[optB88-vdW//rev-vdW-DF2] reaction Mo(PhEt)2* → Mo(PhEt)* + PhEt* on Mo(110) precovered with 1.1 PhEt per nm², 1.75 nm² cell, PhEt: ethylbenzene (remark: the same calculation in rev-vdW-DF2 missed its lab check on clean surfaces' barriers; the clean surface's value is doubtful; only an estimate, as no saddle converged): energy of the transition state less that on the clean surface, both relative to the gas = 0.29 eV
[RPBE//rev-vdW-DF2] reaction Rh(EtCp)(chd)* + O* → Rh(chd)* + cyclo[C(CH2CH3)(O)CHCHCHCH]* on Rh(211) precovered with 7.9 O per nm², 1.78 nm² cell, chd: 1,3-cyclohexadiene (remark: the surface itself rearranges; the layer rearranges into a higher form than its reference, and a lower one may exist; DFT didn't follow the whole path; the clean surface's cell may differ in width; the clean surface's value is doubtful; it binds differently on the clean surface): energy of the transition state less that on the clean surface, both relative to the gas = 2.65 eV
[RPBE//rev-vdW-DF2] reaction Ir(EtCp)(chd)* → Ir(EtCp)* + chd* on Ir(111) precovered with 7.4 O per nm², 1.61 nm² cell, chd: 1,3-cyclohexadiene (remark: the clean surface's value is doubtful; DFT didn't follow the whole path; it binds differently on the clean surface): energy of the transition state less that on the clean surface, both relative to the gas = 0.72 eV
[rev-vdW-DF2] reaction CH₃CH₂OH* → CH₃CHOH* + H* on Ru(0001) precovered with 2.9 TMM per nm², 1.02 nm² cell, tmm: trimethylenemethane (remark: this method missed its lab check on clean surfaces' barriers; it binds differently on the clean surface): energy of the transition state less that on the clean surface, both relative to the gas = 1.20 eV